First-principles data

r2SCAN run on RuRh4Al5 (P4/mmm) finished: unscreened plasma energy of free electrons = 4.34 eV, least unscreened plasma energy over polarisations = 4.20 eV, lowest plasmon = 20.19 eV, plasmonic quality −ε1/ε2 at 633 nm = 0.03, sunlight absorbed by an opaque piece = 46 %, daylight through a 10 nm film = 32 %